Simulation summary

When Fe3Al2B2 (Cmmm) is calculated with r2SCAN+DMFT at 600 K with a fixed double counting, paramagnetic, the band gap of the paramagnetic state from DMFT is 0.0 eV, the instantaneous on-site magnetic moment m_inst (DMFT) is 1.75 Bohr magnetons and the local magnetic moment at long times in dynamical mean-field theory is 0.58 Bohr magnetons. We ran r2SCAN+DMFT at 600 K with a fixed double counting, paramagnetic on La3Ni2In3 (C2/m, #12) and found that its band gap of the paramagnetic state from DMFT is 0.0 eV, its mass enhancement m*/m from DFT+DMFT is 1.07, its largest DMFT instantaneous local moment m_inst along the spin quantisation axis is 0.98 Bohr magnetons and its largest long-time local moment (z component, paramagnetic DMFT) is 0.05 Bohr magnetons. We ran PBEsol+DMFT at 600 K with a fixed double counting, paramagnetic on TiTaTe4 (P-3m1) and found that its band gap of the paramagnetic state from DMFT is 0.0 eV, its mass enhancement m*/m from DFT+DMFT is 1.10, its DMFT electronic specific heat coefficient per formula unit is 10.2 mJ/(mol K²), its largest DMFT instantaneous local moment m_inst along the spin quantisation axis is 1.54 Bohr magnetons and its largest long-time local moment (z component, paramagnetic DMFT) is 0.10 Bohr magnetons. When ZrTa2C3 (P-3m1, #164) (double counting: fixed, bands: pbesol, kelvin: 600) is calculated with PBEsol+DMFT at 600 K with a fixed double counting, paramagnetic, the band gap of the paramagnetic state from DMFT is 0.0 eV, the mass enhancement m*/m from DFT+DMFT is 1.03, the DMFT electronic specific heat coefficient per formula unit is 4.1 mJ/(mol K²), the local magnetic moment at long times in dynamical mean-field theory is 0.03 Bohr magnetons and the instantaneous on-site magnetic moment m_inst (DMFT) is 1.615 Bohr magnetons. We ran r2SCAN+DMFT at 600 K with a fixed double counting, paramagnetic on Cr2F5 (C2/c, #15) (double counting: fixed, bands: r2scan, kelvin: 600) and found that its band gap of the paramagnetic state from DMFT is 2.48 eV, its largest long-time local moment (z component, paramagnetic DMFT) is 3.93 Bohr magnetons and its largest DMFT instantaneous local moment m_inst along the spin quantisation axis is 3.96 Bohr magnetons. We ran r2SCAN+DMFT at 600 K with a fixed double counting, paramagnetic on LuMn5Al7 (Imm2, #44) and found that its band gap of the paramagnetic state from DMFT is 0.0 eV, its largest DMFT instantaneous local moment m_inst along the spin quantisation axis is 2.68 Bohr magnetons and its largest long-time local moment (z component, paramagnetic DMFT) is 1.98 Bohr magnetons. We ran r2SCAN+DMFT at 600 K with U = 6.4 eV and a fixed double counting, paramagnetic on Mo3Mn3C (Fd-3m, #227) (u: 6.4, double counting: fixed, bands: r2scan, kelvin: 600) and found that its band gap of the paramagnetic state from DMFT is 0.0 eV, its largest long-time local moment (z component, paramagnetic DMFT) is 1.04 Bohr magnetons and its largest DMFT instantaneous local moment m_inst along the spin quantisation axis is 2.35 Bohr magnetons. When Ti2Zn2In (P4/m) (double counting: fixed, bands: pbesol, kelvin: 600) is calculated with PBEsol+DMFT at 600 K with a fixed double counting, paramagnetic, the band gap of the paramagnetic state from DMFT is 0.0 eV, the mass enhancement m*/m from DFT+DMFT is 1.34, the DMFT electronic specific heat coefficient per formula unit is 8.8 mJ/(mol K²), the largest long-time local moment (z component, paramagnetic DMFT) is 0.37 Bohr magnetons and the largest DMFT instantaneous local moment m_inst along the spin quantisation axis is 1.74 Bohr magnetons. When Zr2TiC2 (C2/m, #12) (double counting: fixed, bands: pbesol, kelvin: 600) is calculated with PBEsol+DMFT at 600 K with a fixed double counting, paramagnetic, the band gap of the paramagnetic state from DMFT is 0.0 eV, the mass enhancement m*/m from DFT+DMFT is 1.10, the DMFT electronic specific heat coefficient per formula unit is 5.3 mJ/(mol K²), the largest long-time local moment (z component, paramagnetic DMFT) is 0.10 Bohr magnetons and the largest DMFT instantaneous local moment m_inst along the spin quantisation axis is 1.53 Bohr magnetons. When Mn3CoB4 (Pm) is calculated with r2SCAN+DMFT at 600 K with a fixed double counting, paramagnetic, the band gap of the paramagnetic state from DMFT is 0.0 eV, the largest DMFT instantaneous local moment m_inst along the spin quantisation axis is 2.18 Bohr magnetons and the largest long-time local moment (z component, paramagnetic DMFT) is 1.16 Bohr magnetons. We ran r2SCAN+DMFT at 600 K with a fixed double counting, paramagnetic on TaNiPt2 (Pmmn, #59) and found that its band gap of the paramagnetic state from DMFT is 0.0 eV, its mass enhancement m*/m from DFT+DMFT is 1.18, its DMFT electronic specific heat coefficient per formula unit is 4.5 mJ/(mol K²), its largest DMFT instantaneous local moment m_inst along the spin quantisation axis is 0.98 Bohr magnetons and its largest long-time local moment (z component, paramagnetic DMFT) is 0.08 Bohr magnetons. When YZrCo6B4 (P6/mmm, #191) (double counting: fixed, bands: r2scan, kelvin: 600) is calculated with r2SCAN+DMFT at 600 K with a fixed double counting, paramagnetic, the band gap of the paramagnetic state from DMFT is 0.0 eV, the mass enhancement m*/m from DFT+DMFT is 1.26, the DMFT electronic specific heat coefficient per formula unit is 13.2 mJ/(mol K²), the largest long-time local moment (z component, paramagnetic DMFT) is 0.09 Bohr magnetons and the largest DMFT instantaneous local moment m_inst along the spin quantisation axis is 1.39 Bohr magnetons.